Computed values

According to r²SCAN, the (0001) surface of α-quartz GeO2 [P3121] (9.6 Å film) has a computed minimum direct band gap of 4.160 eV. In the lab, bulk GeO2 (hexagonal, quartz type, P3121) shows a band gap of 6.6 eV.
At the GGA-PBEsol level, monoclinic CuLiAg$_{2}$Lu$_{4}$S$_{8}$ [Cm, monoclinic] (remark: doubtful) shows an electron effective mass m* of 0.77 mₑ.